Simulation summary

* surface reaction CH3CH_ads → CH3C_ads + H_ads on single-crystal Ru(0001): optB88-vdW//rev-vdW-DF2 (remark: the same calculation in rev-vdW-DF2 missed its lab check) activation energy from the adsorbed reactant 0.03 eV